DFT results

Y_Hf–V_O pair at the 180° domain wall lying in the (100) plane of the polar o-phase (Pca2₁) of HfO₂, defect complex of charge +1 at (0, 0, 0) and (0.25, -0.25, 0.25) in the paraelectric parent cell, 3-coordinated O site, one per 51 Å² of wall, tetragonal pattern unreversed, polar layers unshifted, oxygen staying within its cation tetrahedron as the wall advances by HSE06 on r2SCAN+rVV10 geometries (remark: not checked against measurements; depends on the cell's width) → domain-wall motion barrier without the defect, for the same wall area 0.337 eV
Y_Hf–V_O pair at the 180° domain wall lying in the (100) plane of the polar o-phase (Pca2₁) of Hf₀.₅Zr₀.₅O₂, with the tetragonal pattern reversed and the polar layers in register, cations ordered in planes that alternate along c, charge +1, defect at (0, 0, 0) and (0.25, -0.25, 0.25) of the non-polar parent's cell, 3-fold O site, one defect per 51 Å² of wall, wall moving with oxygen crossing the cation plane by r2SCAN+rVV10 (remark: not checked against measurements) → domain-wall motion barrier without the defect, for the same wall area 0.112 eV